Task: estimate the RPBE-D3(0) on r2SCAN+rVV10 geometries result for an isolated HF molecule on unsupported graphene with a V10 pore (two fused hexagons removed) terminated by 8 H atoms, one per edge atom (remark: r2SCAN+rVV10 missed its lab check on the few such cases measured; partly strain, at r2SCAN+rVV10's lattice constant).
Answer: diffusion barrier through the sheet, starting from the physisorption site 0.256 eV